Calculated properties

Formula, Symmetry, Case, Method, Result
Ti₂V₂C₃, "R3̄m, no. 166", (101̄7) surface plane, r²SCAN, work function Φ 4.4 eV
β-GaS, P63/mmc, -, r2SCAN+rVV10, shear modulus of elasticity 22 GPa; elastic modulus 55 GPa